1. alpha-cristobalite SiO$_2$ (101) surface carrying 4.9 × 10¹⁴ single silanols/cm², band of the antisymmetric Hf-O stretch of OH bonded to Hf (one mode per cell) at the reacting site before the step Hf-O-H* + Ti(OMe)4 → Hf-O-Ti(OMe)3* + MeOH (earlier: HfCl4 binds at O-H and loses Cl as HCl, then H2O replaces the grafted group's Cl with OH, releasing HCl (three times)), computational cell 1.6 nm² in area: rev-vdW-DF2 (remark: such values missed their lab check in r2SCAN+rVV10; less sure, as it couples to atoms that were held) harmonic frequency 534 1/cm